DD-r²SCANH gives β-CaB₄O₇ a smallest vertical gap relative to the band gap Eg, both from DD-r2SCANH of 0.34 eV.
DD-r²SCANH with spin-orbit coupling gives wolframite InTaO₄ (space group P2/c, #13) a smallest vertical gap relative to the band gap Eg, both from DD-r2SCANH of 0.18 eV.